Simulation summary

## trigonal calcium metavanadate (space group P-31m, trigonal)
DFT-r2SCAN results
m<sub>e</sub>*: 3.20 m_e

## monoclinic C<sub>15</sub>H<sub>16</sub>N<sub>2</sub>O (space group Cc, monoclinic)
r2SCAN+rVV10 results
m<sub>e</sub>*: 3.30 m_e

## C8H3BrO4Zn (space group P21/c)
r2SCAN+rVV10 results
m<sub>e</sub>*: 7.50 m_e

## SrHgO2 (space group R-3m)
DFT-r2SCAN results
m<sub>e</sub>*: 0.62 m_e